Calculated properties

According to r2SCAN ΔSCF on r2SCAN+rVV10 geometries, a Si atom (in C2H6FSi; bonded to F and 2 C, and to 2 Mo of the surface) of reacted SiMe3F (split into C2H6FSi (on Mo) and CH3 (on Mo)) on adsorbate-free Mo (110) facet (adsorbate coverage of 0.89 per nm²) (remark: its lab check passed, but had no case like this; other products may be lower) has a Si 2p3/2 core-level binding energy (CLBE, Fermi-level reference, aligned to one measured peak) of 100.58 eV. At the r2SCAN ΔSCF on r2SCAN+rVV10 geometries level, a Si atom (in Cl3Si; bonded to 3 Cl, and to Cu of the surface) of reacted SiCl4 (split into Cl3Si (on Cu) and Cl (on Cu)) on adsorbate-free Cu (100) facet (adsorbate coverage of 0.99 per nm²) (remark: its lab check passed, but had no case like this; other products may be lower) shows a Si 2p3/2 core-level binding energy (CLBE, Fermi-level reference, aligned to one measured peak) of 101.58 eV.